Simulation summary

* rhombohedral YInN2 (space group R-3m): PBEsol static k value 36
* tetragonal Pb2TiZrO6 (space group P4/mmm): MACE-MPA-0 (machine-learned potential) (remark: without LO-TO splitting) highest-frequency Γ mode without LO–TO splitting 716 cm⁻¹
* monoclinic Ga3AlP2As2 (space group Cm): PBEsol volume per atom 21 Å^3/atom
* WO3 (space group Pm-3m), -4.5% uniaxial strain along [001], other dimensions held: vdW-DF-cx energy difference ΔE with respect to the unstrained lattice 67.61 meV atom⁻¹, uniaxial stress (tension positive) -37.07 GPa
* trigonal ScCu2InO4 (space group P-3m1), (0001) in-plane biaxial strain of +1%: WC theoretical bandgap energy 0.7 eV
* Na2ThF6 (space group P-62m): PBEsol (remark: without LO-TO splitting) highest-frequency Γ mode without LO–TO splitting 455 cm⁻¹
* trigonal WMoSeTe3 (space group P3m1), (0001) in-plane biaxial strain of -1%: rev-vdW-DF2 volume per atom 24 Å^3/atom
* tetragonal ordered Cd0.8Zn0.2Se (space group I-4m2), uniaxial strain ε = +0.8% along [001]: mBJ harmonic average of the effective mass of holes over crystal directions 0.403 m_e